DFT results

compound; case; theory; energy of mixing from In5GaSe6 and In5GaTe6 as such sheets [meV/atom]
GaIn5Te4Se2; 2D form; AM05; 2.373